DFT results

LAK on r²SCAN geometries gives an O atom (bonded to 1 In and 2 Ga at 1.90 to 2.08 Å) in non-crystalline InGaZnO4 formed by cooling at 270 kelvin per picosecond (defect-free, quenched sample 4) (remark: such values missed their lab check; a learned potential made the glass) a ¹⁷O NMR quadrupolar coupling parameter C_Q of 4.66 MHz.